Simulation summary

Crystal & Space group & System & Method & Remark & Result \\
\hline
RhAl & Pm-3m, No. 221 & vacant Al site & PBEsol + defect scattering theory & not checked against measurements; may not be converged with the cell's size & dilute-limit defect resistivity per at.% 4.65 μΩ cm per at.% \\
TiSi2 & Cmcm, No. 63 & P replacing Si, 4c Si position, closest atom Si at 2.38 Å & PBEsol + defect scattering theory & not checked against measurements & Δρ0,avg/c in the dilute limit 3.17 μΩ cm per at.% \\